When ZrPd2Sn in No. 194 is calculated with HSE, the density of states within about 0.2 eV of the Fermi level is 0.507 states/eV per atom.
When MgSc2Co2 in Immm (at 1.5 GPa) is calculated with r²SCAN, the density of states within about 0.2 eV of the Fermi level is 0.573 states/eV per atom.
When YScAu2Ge2 in No. 156 ((0001) biaxial strain, ε_∥ = +1.6%, ε_⊥ = 0) is calculated with rev-vdW-DF2 (remark: doubtful: the average over energy may be far from the value at the Fermi level itself, and can even change the other way), the density of states within about 0.2 eV of the Fermi level is 0.264 states/eV per atom.
When Mn4CP in No. 97 is calculated with PBEsol+SOC (remark: doubtful: the result may owe much to the strain of another method's geometry), the density of states within about 0.2 eV of the Fermi level is 1.363 states/eV per atom and the largest spin moment on one atom is 2.106 μB.
When Pt2CuAl in No. 123 is calculated with LDA, the density of states within about 0.2 eV of the Fermi level is 0.184 states/eV per atom and the mean Fermi velocity is 5.876 10⁵ m/s.
We ran rev-vdW-DF2 on Pt3Zn in Cmmm and found that its density of states within about 0.2 eV of the Fermi level is 0.720 states/eV per atom and its mean Fermi velocity is 5.064 10⁵ m/s.
We ran GGA-PBEsol on Ge2Pb5C in No. 25 and found that its density of states within about 0.2 eV of the Fermi level is 0.357 states/eV per atom.
We ran LDA on cubic BaPbO3 and found that its density of states within about 0.2 eV of the Fermi level is 0.447 states/eV per atom.
When Au3Al in No. 123 is calculated with HSE, the density of states within about 0.2 eV of the Fermi level is 0.263 states/eV per atom.
When P2Te in No. 11 is calculated with rev-vdW-DF2, the density of states within about 0.2 eV of the Fermi level is 0.080 states/eV per atom.
We ran BLYP on Mg6GaSn in No. 38 and found that its density of states within about 0.2 eV of the Fermi level is 0.381 states/eV per atom.
We ran rVV10 on Pd2PtSn in No. 123 and found that its density of states within about 0.2 eV of the Fermi level is 0.257 states/eV per atom, its mean Fermi velocity is 2.799 10⁵ m/s, its shear modulus (Hill average) is 57.04 GPa, its Young's modulus (Hill average) is 152.6 GPa, its elastic constant C11 is 212.4 GPa and its elastic constant C12 is 136.8 GPa.
When BaAuSi in No. 187 is calculated with HSE, the density of states within about 0.2 eV of the Fermi level is 0.576 states/eV per atom and the mean Fermi velocity is 5.170 10⁵ m/s.
We ran HSE on Ba3Sr in No. 139 and found that its density of states within about 0.2 eV of the Fermi level is 1.132 states/eV per atom and its mean Fermi velocity is 2.370 10⁵ m/s.
When NbRu3 in P63/mmc is calculated with HISS, the density of states within about 0.2 eV of the Fermi level is 0.789 states/eV per atom.
When TiAl3 in No. 47 (keeping the NiAl3 lattice) is calculated with HISS, the density of states within about 0.2 eV of the Fermi level is 0.359 states/eV per atom and the mean Fermi velocity is 4.506 10⁵ m/s.